[DFT (PBE)] MgZn2S2Se (11-20) surface (#156), 4.0 Å thin film: electron affinity = 3.38 eV
[HSE06 hybrid DFT] Al2AsSb (R3m), (11-20) surface, 8.4 Å film: electron affinity = 4.02 eV
[HSE06@PBE] InGaSSe (#156), ultrathin sheet, thickness of 2 layers (remark: doubtful): electron affinity = 3.86 eV
[DFT (PBE)] SiO2, (001) film, about 9 Å thick, with S for the outermost O: electron affinity = 4.13 eV
[r2SCAN+rVV10] Mg4H2O5 (P-3m1), sheet, 2 layers: electron affinity = 0.59 eV
[PBE0@PBE] SnGeS2 (#26), ultrathin sheet, layer number N = 1 (remark: doubtful): electron affinity = 3.04 eV
[DFT (PBEsol)] In3Al2P3As2 (010) surface (#8), 6.1 Å thin film: electron affinity = 4.82 eV
[DFT (PBE)] LaSH (100) surface (#129), 8.1 Å thin film: electron affinity = 2.86 eV
[DFT (PBE)] zinc-blende GaP (F-43m), (110) surface, 9.7 Å film: electron affinity = 4.28 eV; vs experiment: electron affinity 3.45 eV (single crystal, (110) face, cleaved surface, approximate preliminary value, photoemission)
[DFT (PBE)] MgZnSSe (11-20) surface (#156), 10.1 Å thin film: electron affinity = 3.61 eV
[DFT-LDA] Si9C (Imm2), (100) surface, 3.7 Å film: electron affinity = 4.55 eV
[PBE0@PBE] BPS4 (I-4), (100) surface, 13.2 Å film: electron affinity = 2.67 eV